Simulation summary

When a C atom (bonded to 2 H, C and S) of intact adsorbed EtSH on clean Pd(111) surface (coverage 0.95 × 10¹⁴ cm⁻²) is calculated with PBEsol ΔSCF on r2SCAN+rVV10 geometries (remark: its lab check passed, but had no case like this), the C 1s BE (vs. E_F, one-point calibration to experiment) is 284.91 eV.
When an O atom (bonded to 2 In and 2 Ga; 3.17 Å from the defect) at interstitial H (charge -1; as H on metal; nearest metals Ga at 1.7 Å, In at 2.1 Å, Zn at 3.5 Å, Ga at 3.6 Å and Ga at 3.8 Å) in amorphous 1:2:1 indium-gallium-zinc oxide is calculated with DFT-r2SCAN (remark: such values missed their lab check; a learned potential made the glass; usually not the lowest form at this charge; includes a lasting rearrangement of the glass), the ¹⁷O quadrupolar coupling constant C_Q is -1.84 MHz and the EFG tensor asymmetry is 0.65.
We ran DFT-PBEsol on substitutional Ru (Nb site) at the 1/2⟨111⟩ dislocation of edge character in Nb (Im-3m) (dislocation with b = 1/2⟨111⟩ lying along ⟨112⟩ in the (110) slip plane, defect–image distance 8.0 Å along the line) and found that its nearest-neighbor distance of Ru in the bulk is 2.78 Å and its net charge on the ruthenium atom from Löwdin population analysis, in the bulk is 0.14 e.
We ran rev-vdW-DF2 on fluorine ingress at the (111) face of molybdenum (adsorbed fluorine at 9.7 atoms per nm² (5 per cell), only the most loosely bound atom below the surface, moving from its most favorable site at most 2.15 Å deep to the most favorable one between 2.15 and 4.3 Å deep) (remark: not checked against measurements; metastable, as a structure with another adatom moved lies lower) and found that its overall electronic energy barrier (w/o ZPVE) is 0.43 eV, its zero-point energy (ZPE) contribution to the activation barrier is -0.02 eV and its frequency factor at 300 °C is 6.9e+12 s⁻¹.
When interstitial Ag in gallium nitride GaN (charge +2, spin 1/2, about Cs symmetry, nucleus: Ga with 4 N at 1.90 to 2.01 Å and 1 Ag at 2.57 Å, 2.01 Å from the atom with the most spin, mean of 2 alike) is calculated with r2SCAN on HSE06 geometries (remark: the isotropic part lacks core polarization; in a test radical the isotropic part was over 25% off the all-electron value), the isotropic hyperfine parameter a(⁶⁹Ga) is -71.7 MHz and the axial hyperfine coupling constant b of ⁶⁹Ga (with A∥ = a + 2b) is -1.74 MHz.
When a Zn atom (in C2H5Zn; bonded to C, and to 2 O of the surface) of the adsorbed product of the step O-H* + ZnEt2 → O-ZnEt* + C2H6 on hydroxylated rutile SnO2(110), 4.7 OH_t and 4.7 OH_b per nm² (coverage 0.78 × 10¹⁴ cm⁻²) is calculated with r2SCAN ΔSCF on r2SCAN+rVV10 geometries (remark: its lab check passed, but had no case like this; its calibration, in a metal, may not carry over; the product may have lower forms), the BE(Zn 2p3/2) relative to E_vac of the surface prior to adsorption (single-line experimental calibration) is 1027.23 eV.
We ran optB88-vdW on rev-vdW-DF2 geometries on an ordered monolayer of the amine C8H19N (R-NH2 → RNH2*, R = octyl) on bare Ir(111) surface (Γ = 4.49 molecules nm⁻², 2/cell) (remark: not checked against measurements; noisy by about 0.05 eV) and found that its bare-substrate work function is 5.77 eV.
We ran HSE06+D3(BJ) on an O vacancy in the near-interface region of amorphous HfO2 on a single WSe2 layer (site with bonds to 3 Hf in the amorphous HfO2 layer, 2.5 Å from interface 1, E_F at the top of the monolayer WSe2 valence band, with respect to O2 molecules) (remark: one site in one model; the defect moves or rebonds away from this site; a lower structure may be missing; not checked against measurements) and found that its ΔE_f, charge state +2 is 2.64 eV.
When an H atom (of a hydroxyl; nearest O at 0.981 and 2.02 Å; its O has Ga at 1.94 Å (which has 3 O), Zn at 2.10 Å (4 O), Zn at 2.12 Å (4 O)) at interstitial H (charge -1; as a hydroxyl; nearest metals Zn at 2.4 Å, Zn at 2.5 Å, Ga at 2.6 Å, Zn at 2.7 Å and Ga at 3.2 Å) in amorphous Ga-Zn oxide (Ga:Zn = 1:2) is calculated with LAK on r2SCAN geometries (remark: such values missed their lab check, which had only other elements; a learned potential made the glass; the structure isn't a minimum in HSE06; metals trap two of the electrons, and in HSE06 such forms are almost never as stable as charge +1; includes a lasting rearrangement of the glass), the ²H NMR quadrupolar coupling parameter C_Q is 0.249 MHz and the EFG tensor asymmetry is 0.02.
We ran ωB97M-V/SMD//B3LYP-D4 on the aqueous cleavage of the Si-N bond of SiF3-NHCH3 (a cluster model of SiCN) by F⁻ (3 further explicit waters, etchant at 1 mol/L, associative path) (remark: this method missed its lab check; ωB97M-V's Si-N barriers are far below those from measured etch rates) and found that its Gibbs free energy barrier at 25 °C (largest rise from the reactants or any preceding minimum) is 43.7 kJ/mol and its per-bond log10 TST rate (rate in s⁻¹) for 1 M etchant at T = 25 °C is 5.1.
We ran rev-vdW-DF2 on an ordered monolayer of the phosphonic acid C12H11O3P (R-PO(OH)2 → RPO3H* + ½ H2, R = biphenyl-4-yl) on bare Rh(111) surface (Γ = 4.02 molecules nm⁻², 2/cell) (remark: this kind of calculation missed its lab check; such tilts were far too large) and found that its average tilt of the tails away from the perpendicular to the surface is 32 degrees.
We ran r2SCAN+rVV10 on the band of the O-H stretch of weakly hydrogen-bonded OH bonded to three Mg (2 modes per cell) at the reacting site after the step O-H* + Hf(NMe2)4 → O-Hf(NMe2)3* + HNMe2 on hydroxylated MgO(111), with 13.1 bridging OH per nm² (0.9 nm² cell) (remark: such values missed their lab check in r2SCAN+rVV10; the product may have lower forms) and found that its intensity-weighted ⟨ν̃_harm⟩ is 3892 cm^-1 and its harmonic frequency of the deuterated isotopologue (D replacing H) is 2833 cm^-1.
When an O atom (in C3H7O; bonded to C, and to Ti of the surface) of the adsorbed product of the step Ti(OiPr)4 → Ti(OiPr)3* + OiPr* on bare TiN(100) surface (coverage 0.86 × 10¹⁴ cm⁻²) is calculated with r2SCAN ΔSCF on r2SCAN+rVV10 geometries (remark: not checked against measurements; not fully relaxed in its magnetic state; the product may have lower forms), the initial-state part of the O 1s shift (relative to O bonded to C and Ti in gaseous Ti(OiPr)4, after adding the adsorbate-free surface's work function) is -0.51 eV.
When a single S atom adsorbed on Re(0001) is calculated with r2SCAN+rVV10 (remark: not checked against measurements), the adatom adsorption energy, E_ads = E(slab+atom) − E(slab) − E(atom) is -6.038 eV.
We ran DFT-r2SCAN on interstitial Pt in corundum (Al2O3) (M_tot = 1 μ_B at q = +1, M_tot = 0 μ_B at q = 0) and found that its total mass-weighted distortion ΔQ (+1/0) is 11.34 amu^½ Å and its maximum atomic displacement between charge states +1 and 0 is 0.71 Å.
When an In atom (bonded to 6 O; 2.92 Å from the defect) at an O vacancy with one H 2.6 Å away (charge -1; as H on metal; the missing O was bonded to 1 In and 2 Ga; the metals nearest to the vacant site are Ga at 1.4 Å, In at 1.9 Å, Ga at 2.1 Å, Zn at 3.1 Å and Ga at 3.4 Å) in amorphous 1:4:1 indium-gallium-zinc oxide is calculated with DFT-r2SCAN (remark: such values missed their lab check, which had only other elements; a learned potential made the glass; metals trap two of the electrons, and in HSE06 such forms are almost never as stable as charge +1), the nuclear quadrupole interaction constant C_Q(¹¹⁵In) is 234 MHz and the EFG tensor asymmetry is 0.85.
When a C atom (bonded to O and Mo, and to Pt of the surface; one of 3 alike) of intact adsorbed Mo(CO)6 on clean Pt(111) surface (coverage 0.94 × 10¹⁴ cm⁻²) is calculated with RPBE ΔSCF on r2SCAN+rVV10 geometries (remark: its lab check passed, but had no case like this; at best metastable, as a reacted form is lower), the C 1s BE (vs. E_F, one-point calibration to experiment) is 285.84 eV.
When interstitial H in non-crystalline Ga-Zn oxide of metal ratio Ga:Zn = 2:1 (mean of the values at the individual sites) is calculated with HSE06 (relaxed in HSE06) + transition-state theory with r2SCAN prefactors (remark: a learned potential made the glass; not checked against measurements), the log10 of the hop rate (s⁻¹) for the lowest-barrier H jump between metal atoms, charge state -1, 100 °C is 1.9.
When an O atom (bonded to 3 Ga and 1 Zn; 3.53 Å from the defect) at an O vacancy (charge +2; the missing O was bonded to 1 Ga and 3 Zn; nearest metals Ga at 2.1 Å, Zn at 2.2 Å, Zn at 2.3 Å, Zn at 2.4 Å and Zn at 3.7 Å) in amorphous gallium-zinc oxide (1:1 Ga:Zn) is calculated with LAK on r2SCAN geometries (remark: such values missed their lab check; a learned potential made the glass; the sign means little, as η is near 1), the ¹⁷O quadrupolar coupling constant C_Q is 2.31 MHz.
When the aqueous cleavage of the Ti-O bond of Ti(OH)3-OTi(OH)3 (a cluster model of TiO2) by HCl (3 further explicit waters, etchant at 1 mol/L, its parts already together, a path on which the metal first binds the new group) is calculated with ωB97M-V/SMD//B3LYP-D4 (remark: this method missed its lab check; the change with temperature is unreliable; the metal has fewer neighbors than in many solids, so may react far more easily than its film; the metal may hold too few waters; ωB97M-V's barriers on metals are below measured ones; forms with a further bridge, which can be much lower, were left out), the Gibbs free energy barrier at 80 °C (largest rise from the reactants or any preceding minimum) is 44.7 kJ/mol and the decadic logarithm of the Eyring–Polanyi rate per bond in s⁻¹ at 80 °C with the pre-formed etchant complex at 1 mol dm⁻³ is 6.2.
We ran HSE06 on r2SCAN+rVV10 geometries on γ-InSe:Cl (R3m) with 6.25% of Se replaced by Cl (1.1 × 10^21 cm^-3) (bulk layered host, neutral dopant superlattice, site next to 3 In on the +z side of its layer, pristine r2SCAN+rVV10 lattice constants, without spin-orbit coupling) (remark: this method missed its lab check) and found that its calculated E_g(charged) − E_g(neutral) for the undoped host with as many extra electrons in jellium is -0.038 eV.
We ran optB88-vdW//rev-vdW-DF2 on SiH3SiH2 adsorbed at 2.9 CH2CHCH2 nm⁻² precoverage on the Ni-terminated δ-Ni2Si(100) surface (axes b<a<c) (lateral cell area: 1.05 nm²) (remark: the same calculation in rev-vdW-DF2 missed its lab check on clean surfaces; the layer rearranges into a higher form than its reference, and a lower one may exist; an adsorbate has partly split; a bond is so stretched that an adsorbate may be little more than its pieces) and found that its adsorption energy penalty vs. the clean surface (positive = weaker binding) is 1.07 eV.
We ran ωB97M-V/C-PCM//B3LYP-D4 on the wet-etch step in which aqueous HF2⁻ breaks the In-O bond of the In2O3 cluster model InF2(H2O)-OIn(OH)2(H2O) (alternative path (not the lowest found) with the incoming ligand adding to the metal first, 3 extra explicit waters, 1 M etchant) (remark: this method missed its lab check; the metal has fewer neighbors than in many solids, so may react far more easily than its film; the metal may hold too few waters; ωB97M-V's barriers on metals are below measured ones; forms with a further bridge, which can be much lower, were left out) and found that its Gibbs free energy barrier at 25 °C (largest rise from the reactants or any preceding minimum) is 54.2 kJ/mol.
We ran r2SCAN+rVV10 on a 4-atom Mg cluster on monolayer MoSe2 (unreacted with the surface) (remark: this method missed its lab check; a larger cell may hold a lower, longer shape) and found that its energy of the heaped or upright form relative to the flat-lying form is 0.03 eV.